Simulation summary

Q: What does r²SCAN + spin-orbit coupling give for electrons in AgIn2PSe2 in I-4m2 (remark: The undoped crystal's own electrons and holes change the coefficient by 10 μV/K or more up to 10¹⁸ per cm³ at 600 K and up to 10¹⁸ at 900 K, and the second set's often at heavier doping and lower temperature too. Those values hang on the gap, and on giving electrons and holes the same relaxation time. r2SCAN usually makes a gap too narrow. HSE06 gives these bands a gap of 0.81 eV)?
A: The S at carrier concentration 1e+18 cm⁻³ and T = 900 K is -155 μV/K and the S at carrier concentration 1e+19 cm⁻³ and T = 900 K is -142 μV/K.